| Compound | Case | Functional | Remark | Result |
|---|---|---|---|---|
| hydroxylated α-cristobalite SiO2(101) (single silanols, 4.9 OH/nm²) | band of the bend of OH bonded to Hf and Si (one mode per cell) at the reacting site after the step O-HfBr3* + H2O → O-HfBr2(OH)* + HBr (earlier: HfBr4 binds at O-H and loses Br as HBr), 1.6 nm² cell | r²SCAN+rVV10 | such values missed their lab check in r2SCAN+rVV10; the product may have lower forms | band position (harmonic approximation) 986 cm⁻¹ |
| Si(001)-(2×1) slab with the remaining surface sites passivated by hydrogen | band of the rock of GeH3 bonded to Si (mixed with the rock of GeH3 bonded to Ge; motion of the slab's own bonds; 2 modes per cell) at the reacting site after the step Ge2H6(g) → GeH3* + GeH3* (at the two atoms of one dimer (bare Si and bare Ge)), 2.4 nm² cell | r²SCAN+rVV10 | the product may have lower forms | intensity-weighted centroid of the harmonic frequencies 473 cm⁻¹; harmonic wavenumber with deuterium substituted for hydrogen 393 cm⁻¹ |